First-principles data

Formula	System	Theory	Remark	Reverse activation barrier from the separately adsorbed products [eV]
surface reaction HCOOH(ads) → HCO(ads) + OH(ads) on CH$_3$-covered Ru(0001) (5.9 CH$_3$ per nm²)	1.02 nm² cell	r2SCAN+rVV10//rev-vdW-DF2	the same calculation in rev-vdW-DF2 missed its lab check on clean surfaces' barriers; an adsorbed state may be short-lived	0.71